{"formula": "BeCdSi₂As₄", "sg": "I4̄", "xc": "MACE-MPA-0 (machine-learned potential)", "bulk modulus [GPa]": 70}
{"formula": "TiCoGa2", "sg": "Cmcm", "case": "on the lattice of ZrCoGa2", "xc": "PET-OMat-S (machine-learned potential)", "bulk modulus [GPa]": 87}
{"formula": "Cu2ZnSnS2Se2", "sg": "P1", "case": "P1 order with 50% unlike pairs", "xc": "PET-OMat-S (machine-learned potential)", "bulk modulus [GPa]": 60}
{"formula": "intermetallic SrMnSn₃", "sg": "Pm3̄m", "case": "in the unit cell of SrMnGa₃", "xc": "r²SCAN", "bulk modulus [GPa]": 134}
{"formula": "ordered Cd₀.₂₅Hg₀.₂₅Zn₀.₅S", "sg": "Pm", "case": "in the unit cell of CdHgZn₂Se₄", "xc": "GGA-PBEsol", "bulk modulus [GPa]": 33}
{"formula": "NiTiO3", "sg": "R3", "xc": "SevenNet-0 (machine-learned potential)", "bulk modulus [GPa]": 134}
{"formula": "intermetallic Be₈Ta₃Ti", "sg": "Fmmm", "xc": "HSE", "bulk modulus [GPa]": 169}
{"formula": "Fr₃HCl₂", "sg": "P3̄m1", "xc": "PET-MAD-S 1.6+D3(BJ) (machine-learned potential)", "bulk modulus [GPa]": 14}
{"formula": "ordered Hg₀.₅Zn₀.₅S₀.₇₅Te₀.₂₅", "sg": "Cm", "xc": "Stillinger-Weber (force field)", "bulk modulus [GPa]": 71}
{"formula": "intermetallic PrAgAl₃", "sg": "I4mm", "xc": "r²SCAN", "bulk modulus [GPa]": 76}
{"formula": "CdMg₅Te₆ (cadmium magnesium telluride)", "sg": "P3m1", "xc": "PET-OMat-S (machine-learned potential)", "bulk modulus [GPa]": 32}
{"formula": "intermetallic W₃Ir", "sg": "Pm3̄n", "xc": "GGA-PBEsol", "bulk modulus [GPa]": 341}
{"formula": "In₃Ga₄P₃As₄", "sg": "R3m", "xc": "PET-OMat-S (machine-learned potential)", "bulk modulus [GPa]": 57}
{"formula": "intermetallic RuPt₃Al₄", "sg": "P4/mmm", "xc": "HSE", "bulk modulus [GPa]": 212}
{"formula": "Ti₂ZrC (titanium zirconium carbide)", "sg": "P6₃/mmc", "xc": "HSE", "bulk modulus [GPa]": 134}
{"formula": "ordered In₀.₂₅Ga₀.₇₅P₀.₅As₀.₅", "sg": "R3m", "case": "P = 8 GPa", "xc": "r²SCAN", "bulk modulus [GPa]": 107}